Computed values

According to r2SCAN+rVV10, an unsupported (-111) nanosheet comprising 6 cationic layers of m-ZrO2 (P21/c) (2 Zr of the outermost cation layer replaced by Gd, with 1 O vacancy, per 44 Å² cell, no adsorbates) (remark: not checked against measurements) has an effective coordination number averaged over Gd sites of 5.45, a ⟨d_bond⟩ of Gd of 2.275 Å, an avg. Gd partial charge (Bader) of 2.11 e, a shortest Gd–Gd distance of 3.54 Å, a minimum Gd–oxygen vacancy separation of 2.13 Å and a change in bond vectors far from the dopant atoms (mean) of 0.00 Å.